- W substituting for Al at the Σ5 (210)[001] symmetric tilt grain boundary in CsCl-type NiAl, 1.36 solute atoms per nm²: r²SCAN minimum W-Ni distance 2.50 Å, minimum W-Al distance 2.81 Å, QTAIM (Bader) atomic charge of the W solute -0.12 e, expansion normal to the boundary relative to the clean boundary -0.01 Å